| Formula | Space group | Functional | Theoretical band gap [eV] |
|---|---|---|---|
| Ga3Mn3PtPd2Ba3 | Cm, no. 8 | HSE06 | 0.00 |